Crystal; Case; Method; Remark; Result
amorphous Al2O3 surface with OH at an areal density of 7.2 nm⁻²; O atom (bonded to C, and to Al of the surface) of intact adsorbed CoCp(CO)2, 0.90 nm⁻² coverage; PBEsol ΔSCF on r2SCAN+rVV10 geometries; "not checked against measurements; one small patch, and a learned potential made the glass; the surface is metastable, as it has a lower form"; core-level O 1s binding-energy shift (relative to O bonded to C in gaseous CoCp(CO)2) 0.11 eV
reaction BH3* + I* → BH2* + HI* on the Mo(321) surface; -; harmonic transition-state theory on r2SCAN+rVV10//rev-vdW-DF2; the same calculation in rev-vdW-DF2 missed its lab check on barriers; "log10 of the forward rate constant in s⁻¹ (200 °C, per site at unit coverages) -15.0; log10 of the forward rate constant in s⁻¹ (300 °C, per site at unit coverages) -10.0; log10 of the forward rate constant in s⁻¹ (400 °C, per site at unit coverages) -6.4; log10 of the backward rate constant in s⁻¹ (300 °C, per site at unit coverages) 6.9"